crystal  symmetry  case  functional  remark  result  expt.
Al2NP  R3m  biaxially strained by -3% in the (0001) plane  PBEsol  -  a 3.342 Å; c lattice constant 17.77 Å; mass density 2.867 g/cm3; average nearest-neighbor distance ⟨d_NN⟩ 2.011 Å; shortest Al–neighbor distance in the first coordination shell 1.897 Å; distance from aluminum to the furthest atom in its first coordination sphere 2.000 Å  -
FePSe3  R-3  at 3 gigapascals  PBE+D3(BJ)  doubtful  a 6.164 Å; c lattice constant 15.94 Å; mass density 6.150 g/cm3; average nearest-neighbor distance ⟨d_NN⟩ 2.307 Å; shortest Fe–neighbor distance in the first coordination shell 2.357 Å; distance from iron to the furthest atom in its first coordination sphere 2.374 Å  -
Bi4S3Te3  Cm  -  PBE+D3(BJ)  -  a 19.41 Å; lattice parameter b 4.195 Å; c lattice constant 7.248 Å; mass density 7.461 g/cm3; average nearest-neighbor distance ⟨d_NN⟩ 2.926 Å; lattice angle β of the conventional cell 97.28 degrees  -
cobalt nickel silicide CoNi4Si10  I4/mmm  biaxially strained by -1% in the (001) plane  PBE  -  a 3.797 Å; c lattice constant 27.46 Å; mass density 4.819 g/cm3; average nearest-neighbor distance ⟨d_NN⟩ 2.330 Å; shortest Si–neighbor distance in the first coordination shell 2.319 Å; distance from silicon to the furthest atom in its first coordination sphere 2.764 Å  -
CoNi2GeAl2  P4mm  ε_[110] = -1.2%, uniaxial  PBE  -  a 2.890 Å; c lattice constant 8.742 Å; mass density 6.889 g/cm3; average nearest-neighbor distance ⟨d_NN⟩ 2.484 Å; shortest Ni–neighbor distance in the first coordination shell 2.492 Å; distance from nickel to the furthest atom in its first coordination sphere 2.945 Å  -
HfTiO4  C2/m  +0.8% biaxial strain in the (001) plane  PBEsol  -  a 10.84 Å; lattice parameter b 3.909 Å; c lattice constant 7.710 Å; mass density 6.354 g/cm3; average nearest-neighbor distance ⟨d_NN⟩ 1.963 Å; shortest Ti–neighbor distance in the first coordination shell 1.925 Å  unstrained HfTiO4 (Pbcn): density = 7.21 g/cm³
fcc aluminium  -  -  LDA  -  a 3.991 Å; mass density 2.819 g/cm3; average nearest-neighbor distance ⟨d_NN⟩ 2.822 Å  a = 4.04 Å (fcc, 298 K), density = 2.7 g/cm³ (fcc)
niobium chromium nitride Nb3CrN4  Imm2  biaxially strained by -1.5% in the (010) plane  PBEsol  -  a 2.846 Å; lattice parameter b 11.22 Å; c lattice constant 4.900 Å; mass density 8.207 g/cm3; average nearest-neighbor distance ⟨d_NN⟩ 2.122 Å; shortest Nb–neighbor distance in the first coordination shell 2.126 Å  -
BePbSTe  R3m  -  rev-vdW-DF2  -  a 3.415 Å; c lattice constant 27.52 Å; mass density 6.738 g/cm3; average nearest-neighbor distance ⟨d_NN⟩ 2.373 Å  -
niobium vanadium nitride NbVN2  Pmm2  -  PBEsol  -  a 2.750 Å; lattice parameter b 2.838 Å; c lattice constant 4.893 Å; mass density 7.473 g/cm3; average nearest-neighbor distance ⟨d_NN⟩ 2.113 Å; shortest N–neighbor distance in the first coordination shell 2.085 Å  -
Hf2SnGeO8  Cmmm  biaxially strained by -0.5% in the (001) plane  PBEsol  -  a 6.611 Å; lattice parameter b 6.670 Å; c lattice constant 6.265 Å; mass density 8.130 g/cm3; average nearest-neighbor distance ⟨d_NN⟩ 1.973 Å; shortest Sn–neighbor distance in the first coordination shell 2.026 Å  -
Mg2PbSbBr3  P4/mmm  at 2 gigapascals  LDA  -  a 5.696 Å; c lattice constant 5.841 Å; mass density 5.409 g/cm3; average nearest-neighbor distance ⟨d_NN⟩ 2.848 Å; shortest Mg–neighbor distance in the first coordination shell 2.848 Å; distance from magnesium to the furthest atom in its first coordination sphere 2.921 Å  -
ZnCdGeSiO6  R3  -  r2SCAN  -  a 4.953 Å; c lattice constant 14.42 Å; mass density 6.091 g/cm3; average nearest-neighbor distance ⟨d_NN⟩ 1.866 Å  -
ruthenium iridium niobium oxide RuIr2NbO8  Imm2  -  PBEsol  -  a 6.451 Å; lattice parameter b 6.567 Å; c lattice constant 6.158 Å; mass density 8.993 g/cm3; average nearest-neighbor distance ⟨d_NN⟩ 1.971 Å  -
BST 50/50 (BaSrTi2O6)  Pm  biaxially strained by +1.6% in the (100) plane  PBEsol  -  a 3.899 Å; lattice parameter b 3.997 Å; c lattice constant 8.027 Å; mass density 5.531 g/cm3; average nearest-neighbor distance ⟨d_NN⟩ 2.079 Å; strain perpendicular to the (100) plane -1.477 %  -
Pt-Co-Ni-Al compound Pt2CoNi2Al5  C2/m  ε_[010] = -0.8%, uniaxial  PBEsol  -  a 12.80 Å; lattice parameter b 4.075 Å; c lattice constant 5.127 Å; mass density 9.151 g/cm3; average nearest-neighbor distance ⟨d_NN⟩ 2.480 Å; shortest Al–neighbor distance in the first coordination shell 2.450 Å  -